| Crystal | Case | Functional | Remark | Result |
|---|---|---|---|---|
| SiO2 with an amorphous structure | reaction Si-O + NH3 → Si-NH2 + H-O of one molecule with one Si-O bond, attack on Si bonded to 4 O, cleaving one typical 1.63 Å bond to O that bridges 2 Si at 125° | rev-vdW-DF2 on r2SCAN+rVV10 geometries | the same calculation in r2SCAN+rVV10 missed its lab check on reaction energies; a learned potential made the glass; other bonds change too | ΔEr with respect to the isolated gas molecule and the empty glass host (exothermic if < 0) 0.91 eV |
| splitting of Mo(CH3)Cl2* into co-products MoCl2* and CH3* on the (110) face of molybdenum | - | RPBE//rev-vdW-DF2 | this method puts whole depositions too far uphill | ΔE_rxn (species adsorbed separately) -1.02 eV |
| (100) surface of copper carrying 1.0 I per nm² on the terrace | etch step *CuI + *I → CuI2(g) (the Cu is an adatom, and takes I from the terrace), 1.01 nm² surface cell | rev-vdW-DF2//r2SCAN+rVV10 | not checked against measurements; its electronic state is in doubt; the open-shell product is less sure | ΔE_rxn (to separated products) 3.77 eV; E_des(product) 3.70 eV |
| elementary step SiH2N(CH3)2* + * → N(CH3)2* + SiH2* on Si-terminated TaSi2(10-12) | - | r2SCAN+rVV10//rev-vdW-DF2 | not checked against measurements | ΔE_rxn (species adsorbed separately) -0.15 eV |
| reaction N2H4* → 2 NH2* on N-terminated ε-TaN(10-11) | - | RPBE//rev-vdW-DF2 | not checked against measurements | ΔE_rxn (species adsorbed separately) -3.75 eV |
| pristine W(110) | reaction MoOF4 → MoF4* + O* at a full inhibitor layer of bis(dimethylamino)dimethylsilane (bound by SiMe2(NMe2)2 → SiC4H12N* + C2H6N*; 1.3 per nm²), 1.48 nm² supercell | optB88-vdW//r2SCAN+rVV10 | not checked against measurements | reaction energy with the products still adsorbed, referenced to the separated reactants -2.67 eV |
| dissociation of adsorbed Ru(C2H5) into adsorbed Ru(C2H4) and H on Ru(10-15) | - | RPBE//rev-vdW-DF2 | this method puts whole depositions too far uphill | ΔE_rxn (species adsorbed separately) -0.37 eV |
| the reaction cyclo[C(CH2CH3)(SiCl2)CHCHCHCH]* → cyclo[C(CH2CH3)(SiCl)CHCHCHCH]* + Cl* on Si-terminated CoSi2(111) | - | rev-vdW-DF2 | not checked against measurements | ΔE_rxn (species adsorbed separately) 0.04 eV |
| disordered RuO2 layer on Ru(0001), with 3.8 OH per nm² (a model of ruthenium's native oxide) | reaction OH* + BuSH → SBu* + H2O (BuSH = butanethiol), 1.57 nm² cell | RPBE//r2SCAN+rVV10 | not checked against measurements; its electronic state is in doubt; one patch of a glass that a learned potential made; other bonds change too | reaction energy from the separated reactants to the separated products 0.15 eV; energy of desorption of the volatile product 0.59 eV |
| the reaction Ni(CH3C(O)CHC(CH2)O)* → Ni* + CH3C(O)CHC(CH2)O* on Ni/Si-terminated NiSi(111) | - | optB88-vdW//rev-vdW-DF2 | this method puts whole depositions too far uphill | ΔE_rxn (species adsorbed separately) -0.53 eV |
| pristine Ir(111) surface | etch step O3(g) → O (on 1 Ir) + O2 (on 2 Ir) (O3 breaking its O-O bond), 1.02 nm² surface cell | r2SCAN+rVV10 | not checked against measurements; its electronic state is in doubt | reaction energy with the separated reactants as the zero of energy -3.96 eV |
| reaction TiCpN* → Ti(Cp)* + N* on N/Ti-terminated TiN(100) | - | RPBE//rev-vdW-DF2 | this method puts whole depositions too far uphill | ΔE_rxn (species adsorbed separately) 2.58 eV |
| loss of the cyclic CCHCHCHCH ligand from adsorbed Rh(cyclo-CCHCHCHCH) to the Rh(111) surface, leaving Rh* | - | RPBE//rev-vdW-DF2 | this method puts whole depositions too far uphill | ΔE_rxn (species adsorbed separately) 0.78 eV |
| cyclo[CH(SiI2)CHCHCHCH]_ads → cyclo[CH(SiI)CHCHCHCH]_ads + I_ads at the Co/Si-terminated CoSi(100) surface | - | rev-vdW-DF2 | not checked against measurements; a bond is so stretched that an adsorbate may be little more than its pieces | ΔE_rxn (species adsorbed separately) -0.02 eV |
| OH-terminated α-Al2O3(0001) with a bridging-OH coverage of 15.3 per nm² | reaction O-H* + O-Mg(C5H5)* → (O)2Mg* + CpH (later ligand exchange; following O-H* + MgCp2 → O-Mg(C5H5)* + CpH; the grafted Mg is bonded to one O and two OH of the surface), 1.37 nm² surface cell | RPBE//r2SCAN+rVV10 | not checked against measurements | reaction energy with products at infinite separation 0.91 eV; reaction energy with products still adsorbed 0.72 eV; energy required to desorb the gaseous product 0.18 eV |
| CH3C(O)2CHC(CH3)O(ad) → acac(ad) + O(ad) on cobalt (0001) | acac: acetylacetonate | r2SCAN+rVV10//rev-vdW-DF2 | not checked against measurements | ΔE_rxn (species adsorbed separately) -0.34 eV |
| CH3CH(CH2)CH3 transfer from adsorbed Al(CH3CH(CH2)CH3) to the Al-terminated RuAl(100) surface leaving an adsorbed Al atom | - | rev-vdW-DF2 | this method puts whole depositions too far uphill | ΔE_rxn (species adsorbed separately) -0.26 eV |
| amorphous HfO2 surface with an OH density of 6.7 nm⁻² | reaction O-H* + HfCp2Cl2 → O-Hf(C5H5)Cl2* + CpH (HfCp2Cl2 = dichlorobis(cyclopentadienyl)hafnium), 1.19 nm² supercell | ωB97M-V//r2SCAN+rVV10 | not checked against measurements; one patch of a glass that a learned potential made | reaction energy with the products still adsorbed, referenced to the separated reactants -1.84 eV; reaction energy from the separated reactants to the separated products -1.41 eV; energy of desorption of the volatile product 0.42 eV |
| Si(100) (2×1) reconstructed surface with every dimer atom capped by one H | reaction RuCpEt(CO)2 → Ru(C5H5)Et(CO)* + CO (RuCpEt(CO)2 = dicarbonyl(cyclopentadienyl)(ethyl)ruthenium), 1.18 nm² supercell | optB88-vdW//r2SCAN+rVV10 | not checked against measurements | reaction energy with the products still adsorbed, referenced to the separated reactants 0.10 eV; reaction energy from the separated reactants to the separated products 0.31 eV; energy of desorption of the volatile product 0.21 eV |
| amorphous Si2N2O | reaction Si-N + HF → Si-F + H-N of one molecule with one Si-N bond, lowest found in a search over such bonds | PBE0-D3(BJ) on r2SCAN+rVV10 geometries | the same calculation in r2SCAN+rVV10 missed its lab check on reaction energies; a learned potential made the glass; the attacked bond doesn't fully break | ΔEr with respect to the isolated gas molecule and the empty glass host (exothermic if < 0) -1.40 eV |
| splitting of chemisorbed SiCl2CH3 into adsorbed SiClCH3 and a chlorine adatom on Si-terminated C54-type TiSi2(111) | - | RPBE//rev-vdW-DF2 | not checked against measurements | ΔE_rxn (species adsorbed separately) 0.01 eV |
| the reaction cyclo[CH(SiH)CHCHCHCH]* → (Cp)* + SiH* on Si-terminated NbSi2(10-12) | - | RPBE//rev-vdW-DF2 | not checked against measurements | ΔE_rxn (species adsorbed separately) -0.26 eV |
| decomposition of adsorbed Ti(CH3C(CH2)CH3)Cl3 to adsorbed TiCl3 and CH3C(CH2)CH3 on the aluminum-terminated (110) surface of γ-TiAl | - | rev-vdW-DF2 | this method puts whole depositions too far uphill | ΔE_rxn (species adsorbed separately) 0.03 eV |
| surface reaction SiHN(C(CH3)(NCH3))(CH3)(ads) → SiN(C(CH3)(NCH3))(CH3)(ads) + H(ads) on RhSi(011) (MnP structure, Si termination, b < a < c) | - | rev-vdW-DF2 | not checked against measurements | ΔE_rxn (species adsorbed separately) 0.01 eV |
| 2×1-reconstructed Si0.5Ge0.5(100) surface, one F per dimer atom | etch step (*Ge)(*GeF)(*Si)SiF + F2(g) → (*Ge)(*Si)SiF2 + *GeF2 (F2 breaking the Si-Ge dimer bond), bonded neighbors of one Si in the initial state: F (1.59 Å), Si (2.36 Å), Ge (2.39 Å), Ge (2.47 Å), lateral cell area 1.22 nm² | rev-vdW-DF2//r2SCAN+rVV10 | not checked against measurements; one random arrangement of the alloy | reaction energy with the separated reactants as the zero of energy -7.29 eV |
| MoO2(NH2)Cl* → MoO2(NH2)* + Cl* on the Mo/N-terminated β-Mo2N(001) surface | - | rev-vdW-DF2 | this method puts whole depositions too far uphill | ΔE_rxn (species adsorbed separately) 0.45 eV |
| elementary step SiH2Cl* → SiHCl* + H* on the Ru/Si-terminated (110) surface of RuSi in the CsCl structure type | - | optB88-vdW//rev-vdW-DF2 | not checked against measurements | ΔE_rxn (species adsorbed separately) 0.22 eV |
| amorphous Si3N4, surface groups: 4.3 NH2/nm² + 4.3 NH/nm² | reaction N-H* + Hf(NMe2)4 → N-Hf(NMe2)3* + HNMe2 (Hf(NMe2)4 = tetrakis(dimethylamido)hafnium) at a full inhibitor layer of HCOOH (bound by HCOOH + NH2* → CHO2* + NH3; 4.3 per nm²), 1.16 nm² supercell | rev-vdW-DF2//r2SCAN+rVV10 | not checked against measurements; its edge-sharing tetrahedra may be unusually reactive; one patch of a glass that a learned potential made; the separated products may be too high; the slab has a lower form | reaction energy from the separated reactants to the separated products -0.76 eV |